Calculations on ZrW2MoSi8 (Pmmm) with r²SCAN+D3(BJ) yield a volume of 13.9 Å^3/atom.